DFT results

Cs$_{3}$Bi$_{2}$Br$_{9}$ perovskite; BLYP; formation energy: -1.30 eV per atom
ScOs2 (space group P63/mmc); r2SCAN+D4; lattice constant a: 5.175 Å; lattice constant c: 8.493 Å [experiment: a = 5.179, c = 8.484 Å (C14)]
Magnéli phase W$_{10}$O$_{29}$; BEEF-vdW; spin moment of W: 0.00 μB
bcc Fe; RPBE; longitudinal speed of sound: 5.81 km/s; transverse speed of sound: 3.02 km/s; Debye temperature: 442 K [experiment: longitudinal speed of sound = 5.912 km/s (bcc, polycrystal), transverse speed of sound = 3.25 km/s (bcc, 298 K), Debye temperature = 453 K (calorimetric, heat capacity Debye fit)]